Pt2Si [I4/mmm]
functional: DFT (PBE)
density: 14.66 g/cc
energy above the convex hull of competing phases: -129 meV atom⁻¹
E_coh: 5.93 eV per atom
DOS at the Fermi level: 0.25 per eV per atom
observed: density 16.268 g/cm³ (X-ray)